First-principles data

| crystal | space group | system | theory | remark | formation energy [eV] |
|---|---|---|---|---|---|
| triclinic CsH2N | P1, No. 1 | neutral H self-interstitial, pure-element reservoirs, 52-atom supercell | WC | doubtful: it includes the strain energy of another functional's geometry | 0.25 |
| rhombohedral Ti8C4NO3 | R-3m, No. 166 | neutral N antisite on the C site (site 2 of 2), pure-element reservoirs, 32-atom supercell | SevenNet-0 (machine-learned potential) | - | -1.35 |
| LaMn2BSi2 | P4/mmm | neutral Si-on-Mn antisite, 24-atom cell, from the pure elements | DFT-r2SCAN | doubtful: the result may owe much to the strain of another method's geometry | 1.97 |
| Hf4InGa | P4/mcc | neutral Hf-on-Ga antisite, 24-atom cell, from the pure elements | DFT-r2SCAN | - | 2.27 |